Q: What does LDA give for As on the Ge site in YAl2Ge2 (P-3m1) (1 in 12)?
A: The density of states within about 0.4 eV of the Fermi level is 0.312 states/eV per atom.

Q: What does WC give for B on the Si site (site 2 of 4) in Si6CGe5 (Pmm2) (1 in 12)?
A: The calculated gap between filled and empty levels is 0.000 eV.

Task: estimate the r2SCANh result for LiCuAl10O16 (P2/m) (remark: doubtful).
Answer: calculated widest gap near the Fermi level 2.122 eV

Task: estimate the LDA result for a (110) slab of cubic aluminium antimonide (4.4 Å film).
Answer: electron affinity 3.98 eV
Experiment gives the (110) surface of AlSb (F-43m) an electron affinity of 3.65 eV (single crystal, (110) face, photoelectric threshold minus gap).

Task: estimate the PET-MAD-S 1.6 (machine-learned potential) result for a (010) slab of NbWMo2 (Cmm2) (6.8 Å film).
Answer: surface energy 2.92 J/m²

Q: What does r2SCAN give for a (100) slab of YTaGa6 (I4mm) (10.0 Å film)?
A: The work function is 4.02 eV.

Q: What does LDA+U give for neutral H in an interstitial position in magnesium metavanadate (C2/m) (27-atom cell)?
A: The net spin moment of the cell is 0.999 μB and the largest spin moment on one atom is 0.972 μB.

Task: estimate the PET-OMAD-S (machine-learned potential) result for a neutral Te-on-Pt antisite in PtTe (R-3m) (under +1% of biaxial strain in the (0001) plane, 28-atom cell, Te-rich).
Answer: defect formation energy -0.18 eV

Task: estimate the PBE+D3 result for neutral H in an interstitial position in ordered Sn0.5Si0.5O2 (C2221) (24-atom cell, from the pure elements) (remark: doubtful: it includes the strain energy of another functional's geometry).
Answer: defect formation energy 0.45 eV

Task: estimate the PBEsol result for Al on the Zn site (site 2 of 3) in ordered Mg0.25Zn0.75O (Pm) (1 in 12).
Answer: lattice constant a 5.188 Å, lattice constant b 3.246 Å, lattice constant c 5.609 Å, mean distance from the doped site to its 4 nearest neighbours 1.801 Å and change in volume per atom 0.057 %

Q: What does PBEsol give for the (100) surface of Cs4PF (Pmn21) (8.5 Å film)?
A: The surface energy is 0.20 J/m².

Q: What does LDA give for the (010) surface of Ti4CN3 (C2/m) (6.0 Å film)?
A: The work function is 3.82 eV.

Q: What does optB88-vdW give for ordered In0.5Al0.5N (P3m1)?
A: The calculated widest gap near the Fermi level is 0.683 eV and the calculated gap between filled and empty levels is 0.683 eV.
Experiment gives In0.5Al0.5N (alloy, wurtzite, P63mc) an optical gap of 2.56 eV (film, sputtered on sapphire, degenerate n-type 10^20-10^21 cm-3, Burstein-Moss shifted).

Q: What does LDA give for Zr on the Y site in Y2ZnSe4 spinel (12.5% Zr) (remark: doubtful)?
A: The net spin moment of the cell is 0.000 μB and the largest spin moment on one atom is 0.000 μB.

Q: What does PBE give for a (10-10) slab of titanium monosulphide (P63/mmc) (5.6 Å film) (remark: doubtful)?
A: The density of states within about 0.2 eV of the Fermi level is 0.607 states/eV per atom.

Task: estimate the LDA result for a 2D form of SnZnS2 (R3m) (4 layers) (remark: doubtful: the gap is so narrow that the bands may be inverted).
Answer: mean electron mass 0.52 electron masses

Task: estimate the PBE+D3(BJ) result for Sb substituting for Se in CdHgSSe (P3m1) (1 in 9) (remark: doubtful: it includes the strain energy of another functional's geometry).
Answer: substitution energy 2.02 eV

Task: estimate the HSE06@PBE result for Cl on the O site in calcite (calcium carbonate) (1 in 24).
Answer: calculated gap between filled and empty levels 2.998 eV, net spin moment of the cell 1 μB and largest spin moment on one atom 0.242 μB

Task: estimate the r2SCAN result for a (0001) slab of α-aluminum(III) oxide (R-3c) (6.6 Å film).
Answer: calculated band gap 5.71 eV
In the lab, bulk Al2O3 (α (sapphire), R-3c) shows a band gap of 8.8 eV.

Q: What does PBEsol give for a neutral vacant F site in rutile-type manganous fluoride (24-atom cell)?
A: The net spin moment of the cell is 1 μB and the largest spin moment on one atom is 4.137 μB.

Task: estimate the HSE06+D3(BJ) result for ordered Sb2Se1.5Te1.5 (C2/m).
Answer: calculated smallest direct gap 0.244 eV

Q: What does PBEsol give for C on the N site (site 3 of 4) in GeSi2N4 (P21/m) (1 in 16)?
A: The substitution energy is 3.37 eV.

Task: estimate the PET-MAD-S 1.6 (machine-learned potential) result for K3Mg2CdF9 (P-3m1).
Answer: shear modulus (Hill average) 37.73 GPa, Young's modulus (Hill average) 96.60 GPa, highest zone-centre vibration of the computed cell 556.2 cm⁻¹, energy of mixing from KMgF3 and KCdF3 in the Pm-3m structure 0.092 meV/atom, Poisson's ratio (Hill average) 0.280 and longitudinal speed of sound in a polycrystal 5.860 km/s

Task: estimate the PBE result for a (001)-oriented film of iron monoboride (about 7 Å thick).
Answer: lattice constant a 2.892 Å, lattice constant b 7.526 Å, mean distance to the nearest neighbour 1.940 Å and height between the outermost atoms 5.808 Å